First-principles data

Crystal  Symmetry  Case  Functional  Remark  Result
Ce2IrRh5B2  I4/mmm  -  MACE-MPA-0 (machine-learned potential)  -  C44 44.14 GPa; νH 0.363; polycrystalline longitudinal sound velocity 4.992 km s⁻¹; vt (polycrystal) 2.313 km s⁻¹; Debye temperature from elastic constants 313.7 K
orthorhombic HfMo₂Si₄Zr₃  Amm2, No. 38  -  r²SCAN  -  atomic volume 17 Å³/atom
tetragonal ordered Sn₀.₅Si₀.₅P  I4̄2d, No. 122  -  PET-OMAD-S (machine-learned potential)  -  atomic volume 21 Å³/atom
trigonal Br₃FH₂Sc₂  P3m1, No. 156  -  HSE06+BSE  -  binding energy of the lowest zero-momentum exciton 0.715 eV; lowest optically allowed excitonic transition energy 3.373 eV; BSE refractive index at 589 nm 2.432
rhombohedral AlNb₂Ru₄Ti  R3̄m, No. 166  +1% isotropic strain within the (0001) plane  SevenNet-0 (machine-learned potential)  -  atomic volume 15 Å³/atom
Fe5Ru4Si3  Imm2  -  optPBE-vdW  doubtful: it includes the strain energy of another functional's geometry  formation enthalpy -0.3 eV/atom
orthorhombic Ag₃Se₄Zr  Fmm2, No. 42  -  PBEsol  -  atomic volume 26 Å³/atom
tetragonal AsCaPt₂  I4̄2d, No. 122  -  HSE06  -  formation enthalpy -0.7 eV/atom
cubic AlPd₇  Fm3̄m, No. 225  -  r2SCAN+D3(BJ)  -  atomic volume 14 Å³/atom
tetragonal MoO₂PSr  P4/mmm, No. 123  under 16 GPa pressure  r²SCAN  -  atomic volume 14 Å³/atom
RbAuF6  R-3  -  DD-RSH-CAM  -  theoretical minimum vertical band gap 8.583 eV
triclinic Cs₂PbSe₆Sn  P1, No. 1  +2% isotropic strain within the (001) plane  HSE06  doubtful: it relaxed to a cell whose proportions differ from the given one's by over 8%  average electron effective mass 0.78 m_0
Sr2OsRhO6  R-3  -  PBEsol  -  formation enthalpy -1.8 eV/atom
tetragonal Cd₄MnRh₂  P4/mmm, No. 123  -  PBEsol  -  atomic volume 18 Å³/atom
Hf3Pd2Pb3  P-62m  -  PET-MAD-S 1.6 (machine-learned potential)  -  formation enthalpy -0.3 eV/atom
rhombohedral As₄Ga₃In₄Sb₃  R3m, No. 160  under 8 GPa pressure  HSE06  -  theoretical band gap Eg 1.1 eV
tetragonal BeBiNa  P4/nmm, No. 129  -  SevenNet-0 (machine-learned potential)  -  C44 6.87 GPa; νH 0.331; polycrystalline longitudinal sound velocity 2.320 km s⁻¹; vt (polycrystal) 1.166 km s⁻¹; Debye temperature from elastic constants 134.4 K
Y3FeGa5  P-62m  -  LDA  -  magnetization M 0.0 μB/atom
SiCl2F3I  Cmce  -  r2SCAN+D3(BJ)  -  harmonic mean of the directional hole effective masses 1.408 m_0
URuGa5  P4/mmm  -  LDA (VWN)  not the ground state  magnetization M 0.2 μB/atom
Ti2Re2S7Te  Pm  -  rev-vdW-DF2  -  N(E) within ~0.4 eV of EF 0.318 states/eV per atom
cubic GeMnRhTi  F4̄3m, No. 216  -  BLYP  -  G_Hill 65.09 GPa; VRH Young's modulus 172.0 GPa; C11 269.7 GPa; C12 105.9 GPa; C44 55.78 GPa; νH 0.321
orthorhombic Ga₃InP₂Sb₂  Cmm2, No. 35  uniaxial [100] strain of -3%  B3PW91  doubtful: the gap is so narrow that the bands may be crossed or inverted  theoretical band gap Eg 0.1 eV
triclinic C₁₀H₆I₂N₂O₄  P1̄, No. 2  -  LDA  doubtful  average electron effective mass 5.74 m_0